First-principles data

formula	method	activation energy for O₂ dissociation [eV]	reaction energy for dissociative O₂ adsorption [eV]	initial work function before O₂ adsorbs [eV]
O₂ on 1/4 ML O/Pt(111) under +2% lattice strain	BEEF-vdW (VASP, free layers: 2, k points: 12, layers: 4, spin orbit: True)	0.37	-1.11	6.00